Task: estimate the DFT-r2SCAN result for an O atom (bonded to 3 In and 1 Ga; 3.42 Å from the defect) at an O vacancy holding one H (charge +1; as H on metal; the missing O was bonded to 2 In, 1 Ga and 1 Zn; nearest metals In at 2.1 Å, Zn at 2.2 Å, Ga at 2.2 Å, In at 2.8 Å and Ga at 3.3 Å) in InGaZnO4 quenched into the amorphous state at 3 K ps⁻¹ (remark: such values missed their lab check; a learned potential made the glass; includes a lasting rearrangement of the glass).
Answer: ¹⁷O quadrupole coupling constant (C_Q) -2.63 MHz and asymmetry η_Q of the quadrupole coupling tensor 0.55